Calculations on Al2In2PAsSb2 (Cm) with r2SCAN meta-GGA yield a calculated band gap of 0.2 eV. With PBEsol+DMFT, we obtain for V2BC (Amm2, orthorhombic) (fixed Ti2BC cell) a calculated band gap of 0.0 eV. With optB88-vdW, we obtain for Sr2ZnAsBi (P21/m) (on the lattice of Sr2ZnPBi) a calculated band gap of 0.2 eV. Calculations on V2MoRu (P4/mmm, tetragonal) with vdW-DF2 yield a calculated band gap of 0.0 eV. With rVV10, we obtain for AtCl3 (Cmc21, orthorhombic) (applied [100]–[001] shear of +5.4%) (remark: doubtful: it relaxed to a cell whose proportions differ from the given one's by over 8%) a calculated band gap of 1.1 eV. Calculations on HAlO2 (R3m, rhombohedral) with DSH yield a calculated band gap of 9.5 eV. Calculations on BaAg2Br8 (I422, tetragonal) with DFT-LDA yield a calculated band gap of 0.0 eV. With HSE06 hybrid DFT, we obtain for SrNiSnN (P4/nmm, tetragonal) a calculated band gap of 0.0 eV.